{"compound": "baddeleyite (O2Zr)", "system": "silver at the zirconium position (AgZr), lowest-energy structure taken separately for each charge", "method": "DFT (r2SCAN)", "remark": "not checked against measurements", "relaxation volume in charge state -3 with the Fermi level at the valence band maximum [Å^3]": 12.2, "relaxation volume for q = -3, EF at the CBM [Å^3]": 11.9, "strain derivative of the defect formation energy, dE_f/dε, for biaxial tension in the (001) plane, q = -3, EF at the VBM [meV/%]": -291, "strain sensitivity of the charged-state formation energy at the VBM, q = -3, uniaxial tensile stress along [100], signed per unit tensile strain [meV/%]": -158}
{"compound": "rearranged F-containing amorphous SiO2 after adsorption of 1.4 HF/nm²", "system": "1.45 nm² surface cell", "method": "r2SCAN+rVV10", "remark": "a rebuilt layer, which a real surface needn't reach; from a provisional projection; one patch of a glass that a learned potential made", "mean ICOHP per H-O bond, added H with 1 O neighbors [eV]": -9.28, "ICOBI-derived mean bond order of H–O bonds formed by added H having 1 O in the first coordination shell": 0.79}
{"compound": "IrZr", "space_group": "Cmcm, #63", "system": "single-crystalline, (010) top surface, in-plane current with I ⟂ [100], specularity parameter p = 0 at all surfaces", "method": "r2SCAN + a Boltzmann size-effect model", "remark": "not checked against measurements; its bulk resistivity comes from a calculation that missed its lab check", "resistivity of a 5 nm wide square wire at 295 K [μΩ·cm]": 47.7, "resistivity of a 10 nm wide square wire at 295 K [μΩ·cm]": 31.4, "resistivity of a 20 nm wide square wire at 295 K [μΩ·cm]": 22.9}
{"compound": "a-InGaZnO4 model prepared by cooling at 270 K/ps", "system": "O atom (bonded to 3 In and 1 Ga; 3.53 Å from the defect) at an O vacancy (charge 0; the missing O was bonded to 1 In, 1 Ga and 1 Zn; nearest metals Zn at 1.3 Å, Ga at 2.0 Å, In at 2.4 Å, Ga at 3.2 Å and Ga at 3.5 Å)", "method": "DFT (r2SCAN)", "remark": "such values missed their lab check; a learned potential made the glass", "¹⁷O quadrupole coupling constant (C_Q) [MHz]": 2.93, "electric field gradient asymmetry parameter": 0.65}
{"compound": "ordered In0.125Al0.875N", "space_group": "Cm, #8", "system": "potassium at the aluminum position (KAl), alloy with ordered site occupancy, 2a crystallographic site with 4 adjacent nitrogen atoms, 1.91 Å away on average, μi set to the energy per atom of each pure element", "method": "r2SCAN with HSE06 band edges + a polaron self-interaction correction", "remark": "a lower state may be missing; not converged with the cell's size; not checked against measurements", "formation energy (EF = Eg/2) [eV]": 7.74, "thermodynamically stable charge state at EF = E_VBM + Eg/2 [e]": -1}
{"compound": "gaseous Rh(NH2)(chd)⁺", "system": "doublet, cation of: amido(1,3-cyclohexadiene)rhodium", "method": "ωB97X-D3(BJ)", "Rh Hirshfeld charge [e]": 0.51, "Hirshfeld charge on the NH2 ligand [e]": 0.04, "Hirshfeld charge on the 1,3-cyclohexadiene ligand [e]": 0.45, "Hirshfeld spin population on the Rh atom": 0.48, "sum of Hirshfeld atomic spin populations over the amido ligand": 0.47, "Hirshfeld spin population on the 1,3-cyclohexadiene ligand": 0.06}
{"compound": "plasma-free ALD of Rh metal on Rh(111) with [RhCl(CO)2]2 and N2H4", "system": "doses: 10 Pa for 2 s then 100 Pa for 10 s, with 5 s purges", "method": "a mean-field microkinetic model on r2SCAN+rVV10//rev-vdW-DF2 (worse than guessing on published processes)", "remark": "this model missed its lab check; the model has no sink for the precursor's carbon, so any that stays limits growth; the slab's lower magnetic state isn't used; no growth of Rh; that may be false, as this functional puts deposition too far uphill; not yet steady", "net Rh growth per cycle at 100 °C [atoms/nm²]": 0.00}
{"compound": "gaseous SnMe2(tBu)", "system": "name: (tert-butyl)dimethyltin", "method": "PBE0-D3(BJ)//ωB97X-D3(BJ)", "remark": "not checked against measurements", "vertical ionization potential [eV]": 6.93, "adiabatic IP [eV]": 6.14, "vertical first electron affinity [eV]": 0.96, "adiabatic electron affinity [eV]": 1.58, "vertical photodetachment energy of the anion [eV]": 1.94}